DFT results

formula  space group  case  functional  work function [eV]  measured
Ir2Mg3P2(3 1 -1)  C2/m  -  r2SCAN  3.71  -
SSbSc2(10-11)  P63/mmc  -  r2SCAN  4.19  -
Fe8Co2Ga  C2/m  (601) surface  r2SCAN  4.81  -
Au3Pd(1 1 1)  I4/mmm  -  r²SCAN+rVV10  5.15  -
Ge4Hf3Sc2(1 0 2)  P21/c  -  r2SCAN  3.85  -
TiNi6Ga  P4/mmm  (113) surface, no spin  PBEsol  4.78  -
CInY3(1 1 0)  Pm-3m  -  r2SCAN  2.27  -
YNi2Ga5  Immm  (100) surface, no spin  PBEsol  4.41  -
As2SSc3(0 1 0)  Immm  -  r2SCAN  3.36  -
In2Ti5N3  R-3m  (01-18) surface  r2SCAN  3.42  -
Hg2In5Te2(1 0 0)  Cmce  -  r²SCAN+rVV10  4.62  -
FeB-type GeZr(0 0 1)  -  -  r2SCAN  3.77  -
V5Si3  I4/mcm  (211) surface  r2SCAN  4.50  -
Nb3Te  Pm-3n  (221) surface  r2SCAN  3.69  -
C40 NbSi2(10-10)  P6222  -  r2SCAN  3.95  NbSi2 (P6222): work function 4.34 eV
LaPtSi2  Cmcm  (150) surface  r2SCAN  3.83  -
MnSb3(1 0 0)  Im-3  -  r2SCAN  4.75  -
Nb2V3Si4  P21/c  (10-2) surface  r2SCAN  4.02  -
B5Os3Y2(1 0 0)  C2  -  r2SCAN  3.29  -
Ti4TaC4  C2/m  (31-2) surface  r2SCAN  3.79  -
Tb(0001)  P63/mmc  -  r²SCAN+rVV10  3.44  Tb (hcp, P63/mmc): work function 3.09 eV (photoelectric)
B6NbTa4(1 3 1)  Cmmm  -  r2SCAN  4.36  -
C3Cr2Hf2(1 0 1)  C2/m  -  r2SCAN  3.85  -
Gd3InN(2 1 0)  Pm-3m  -  r2SCAN  3.10  -
Cu4GaZn3(1 1 2)  P4/mmm  -  r2SCAN  4.77  -
FePtZr4(1 1 1)  I422  -  r2SCAN  3.60  -
InZr4N3  P63/mmc  (10-12) surface  r2SCAN  3.06  -
AsNiTa2(1 1 -2)  P21/m  no spin  r²SCAN+rVV10  4.46  -
Ca2GeRh3(10-11)  R-3m  -  r2SCAN  2.64  -
AlLa2Pd2(3 1 0)  Immm  -  r2SCAN  3.12  -
Ga2Pd2Sr(1 1 1)  P4/nmm  -  r2SCAN  3.57  -
In5Zr4(1 1 0)  I4/mmm  -  r2SCAN  4.13  -